CuGa2AsTe2 (space group I-4m2, No. 119); HSE; a-axis lattice thermal conductivity at 300 K (BTE, HSE06) 13.77 W/m·K; phononic thermal conductivity κph parallel to the crystallographic b axis at 300 K from the BTE at the HSE06 level 13.77 W/m·K; κL,c (300 K, BTE, HSE06) 7.55 W/m·K; phonon mean free path at 50% cumulative lattice thermal conductivity at 300 K (BTE, HSE06) 106.8 nm; average lattice thermal conductivity without isotope scattering at 300 K from the Boltzmann transport equation using HSE06 12.02 W/m·K; relative contribution of four-phonon processes to the scattering of heat-carrying modes at 300 K, from the Boltzmann transport equation with HSE06 14.5 %
Sc6NiTe2 (space group P-62m, No. 189), (11-20) surface; r2SCAN+rVV10; γ_surf 1.16 J/m²
Ca2Pd3Bi4 (space group I4/mmm, No. 139); r²SCAN; V/N 25.5 Å^3/atom
Ca2Si2AsP3 (space group C2, No. 5); r²SCAN; calculated energy gap 1.55 eV
double perovskite Bi2NiMnO6 (space group P2_1/c, No. 14), (001) surface; r2SCAN+rVV10 (remark: may be polar); γ_surf 1.39 J/m²
Co7Al3 (space group C2/m, No. 12); r²SCAN; V/N 11.4 Å^3/atom
Tb (space group Im-3m, No. 229); Meep, on r2SCAN; dense-line contrast of the mask 94.9 %; mask ΔBF between two pitches 11.9 nm
Mg3SeS2 (space group Cc, No. 9); r²SCAN; TDDFT absorption depth at 30.4 nm 438.8 nm; TDDFT absorption depth at 58.4 nm 31.1 nm; TD-DFT reflectivity R at λ = 30.4 nm 0.08 %; TD-DFT reflectivity R at λ = 58.4 nm 3.2 %
Cu2As2O7 (space group C2/m, No. 12); r2SCAN+U; B0 92 GPa
Ta4Ir5 (space group Immm, No. 71); r²SCAN; total magnetic moment per atom 0.00 μ_B/atom
Na3ScBr6 (space group P-31c, No. 163); r²SCAN; LTC in the direction of easiest heat flow at 300 K from the phonon Boltzmann equation at the r2SCAN level 0.58 W/m·K
NbW5 (space group Cmmm), (133) surface; r2SCAN+rVV10; workfunction 4.26 eV
RbInTe2 (space group I4/mcm, No. 140); r²SCAN; B0 18 GPa
Cd3ZnSe4 (space group I-42m, No. 121); r2SCAN+rVV10; ΔEf -0.75 eV atom⁻¹
AsI7 (space group P-421m); r2SCAN+rVV10; total magnetic moment per atom 0.00 μ_B/atom
Gd3CuO6 (space group P-1), temperature: 300; Boltzmann equation in the hybrid HSE06; mean relative phonon linewidth at 300 K (BTE, HSE06) 2.67 %; off-diagonal fraction κOD/κL at 300 K from phonon Boltzmann transport at the HSE06 level 13.56 %